Calculated properties

According to HISS, KIrTe2 (space group P-3m1) (remark: without LO-TO splitting) has a maximum zone-center phonon frequency (no LO-TO splitting) of 196 cm⁻¹. According to HSE06 hybrid DFT, Ag3VTe4 (space group P-43m) (-2% (110) biaxial strain) (remark: without LO-TO splitting) has a maximum zone-center phonon frequency (no LO-TO splitting) of 272 cm⁻¹. According to r2SCAN meta-GGA, Mg2RuPtCu4 (space group I4/mmm) (remark: without LO-TO splitting) has a maximum zone-center phonon frequency (no LO-TO splitting) of 333 cm⁻¹. At the DFT (PBEsol) level, EuMoCoP2 (space group I-4m2) (same cell size and shape as EuFeCoP2) (remark: without LO-TO splitting) shows a maximum zone-center phonon frequency (no LO-TO splitting) of 468 cm⁻¹. According to HSE06 hybrid DFT, LaCu2BiO2Se2 (space group P4mm) (+1% (100) biaxial strain) (remark: without LO-TO splitting) has a maximum zone-center phonon frequency (no LO-TO splitting) of 439 cm⁻¹. According to PET-OMat-S (machine-learned potential), TiTa2Nb3N6 (space group P3m1) (remark: without LO-TO splitting) has a maximum zone-center phonon frequency (no LO-TO splitting) of 642 cm⁻¹. At the DFT (PBEsol) level, Al2Tl2OSe3 (space group P3m1) (remark: without LO-TO splitting) shows a maximum zone-center phonon frequency (no LO-TO splitting) of 387 cm⁻¹. According to PET-MAD-S 1.6 (machine-learned potential), Ta2Zr5 (space group I4/mmm) (remark: without LO-TO splitting) has a maximum zone-center phonon frequency (no LO-TO splitting) of 157 cm⁻¹. According to DFT (PBEsol), ZrTiZn (space group P4/nmm) (remark: without LO-TO splitting) has a maximum zone-center phonon frequency (no LO-TO splitting) of 280 cm⁻¹. At the PET-OMat-S (machine-learned potential) level, Sr2MnSnO6 (space group I4/m) (-1.2% (001) biaxial strain) (remark: without LO-TO splitting) shows a maximum zone-center phonon frequency (no LO-TO splitting) of 718 cm⁻¹. According to r2SCAN meta-GGA, Al4NP3 (space group R3m) (remark: without LO-TO splitting) has a maximum zone-center phonon frequency (no LO-TO splitting) of 700 cm⁻¹. At the r2SCAN meta-GGA level, In6P3As2Sb (space group P-4m2) (remark: without LO-TO splitting) shows a maximum zone-center phonon frequency (no LO-TO splitting) of 313 cm⁻¹. At the DFT (PBEsol) level, Ba4PI4Br (space group C2/m) (+0.8% (100) biaxial strain) (remark: without LO-TO splitting) shows a maximum zone-center phonon frequency (no LO-TO splitting) of 195 cm⁻¹. According to DFT (PBEsol), VMnIn (space group I4mm) (remark: without LO-TO splitting) has a maximum zone-center phonon frequency (no LO-TO splitting) of 330 cm⁻¹. According to r2SCAN meta-GGA, GaAl2PAs2 (space group P3m1) (remark: without LO-TO splitting) has a maximum zone-center phonon frequency (no LO-TO splitting) of 428 cm⁻¹. According to DFT (PBEsol), SrAgI5Br (space group P1) (remark: without LO-TO splitting) has a maximum zone-center phonon frequency (no LO-TO splitting) of 165 cm⁻¹.